First-principles data

r²SCAN predicts that K4Na3AgO4 (space group I-42m, #121) (remark: doubtful) has a hole conductivity effective mass (directional harmonic mean) of 2.996 m_0.

HSE predicts that Ti2ZnIn (space group P4/mmm, #123) has a calculated energy band gap of 0.0 eV.

PET-MAD-S 1.6 (machine-learned potential) predicts that Zr3HfN2 (space group Amm2) has an E_f of -1.4 eV/atom.

vdW-DF2 gives Hf3Pt2SSe9 (space group P3m1, #156) a hole conductivity effective mass (directional harmonic mean) of 1.149 m_0.